- Br4CsInK2 in I4/mmm, tetragonal, 1 GPa: HSE06 change in volume -6.000 %